We ran DFT (r2SCAN) on N3 Sr3 W1 [Cmcm] and found that its saturation magnetic polarisation Js is 0.053 T and its spin polarization at EF is 29 %.